r2SCAN gives Ti6MnCu4Cd2 (I4/mmm) a cell volume per atom of 15 A^3/atom.
PBEsol predicts that TiVGeSi3 (C2) has a cell volume per atom of 14 A^3/atom.
r2SCAN predicts that MgSmCsSe3 (Cmcm, #63) (remark: 4f moments left out) has a magnetic moment of 0.0 Bohr magnetons per atom.
r2SCAN predicts that a MnLa2O4(100) slab (P42/ncm, #138) (remark: on (100), next to La, Mn and O) has an energy of dissociatively adsorbed H2 with adjacent fragments, using the r²SCAN functional of -0.65 eV.
r2SCAN predicts that Ge2SiN4 (R-3, #148) has a ρ of 4.66 g/cc, an energy relative to the most stable decomposition products of -3 meV/atom and a cohesive energy of 5.02 eV atom⁻¹.
r2SCAN predicts that Rh3Mn4Te4 (I-42m, #121) has a shear modulus G of 29 GPa and an elastic modulus (E) of 79 GPa.
r2SCAN gives Ni23Ge6Se4 (C222, #21) (remark: the magnetic order is undecided) a magnetic moment of 0.0 Bohr magnetons per atom.
r²SCAN+rVV10 predicts that Ge9Se16F4 (P1, #1) has a bulk modulus B of 18 GPa.